## N2WZr (space group P-6m2)
GGA-PBEsol results
formation energy: -1.09 eV/atom

## CdSe (space group P3221)
r²SCAN results
formation energy: -0.67 eV/atom
observed: CdSe (α, P63mc): formation enthalpy -143.1 kJ/mol (298.15 K, selected value from second and third law evaluations, vapour pressure and EMF)

## V9W4As (space group P63/mmc)
GGA-PBE results
formation energy: 0.16 eV/atom

## Bi2GeSe2Te2 (space group R3m)
LDA results
formation energy: -0.22 eV/atom

## Cr5Ni4Pt (space group P4/mmm)
SevenNet-0 (machine-learned potential) results
formation energy: 0.02 eV/atom

## GeS2Te2W (space group P3m1)
GGA-PBE results
remark: doubtful: it includes the strain energy of another functional's geometry
formation energy: -0.10 eV/atom

## TaTe4 (space group P4/mcc)
vdW-DF-C09 results
formation energy: -0.22 eV/atom

## ordered ZnS0.5Se0.25Te0.25 (space group P3m1)
GGA-PBEsol results
formation energy: -0.62 eV/atom